| formula | system | method | remark | result |
|---|---|---|---|---|
| uncovered W(100) substrate | one impact of a neutral 15 eV He atom, incident along the normal, on a line that passes 1.46 Å from W at the top and 1.59 Å from W at the top, slab at 0 K, at the moment of the greatest force on the projectile | RPBE on r²SCAN geometries | not checked against measurements; one trajectory, not a mean | potential energy relative to the slab at rest and the projectile at infinity 13.75 eV |
| the reaction cyclo[C(CH(CH3)2)CH(O)CHC(CH3)CHCH]* → cyclo[C(CH(CH3)2)CH(O)CHC(CH2)CHCH]* + H* on Ru(0001) | - | rev-vdW-DF2 | not checked against measurements | energy change of the surface reaction, each species adsorbed on its own -0.63 eV |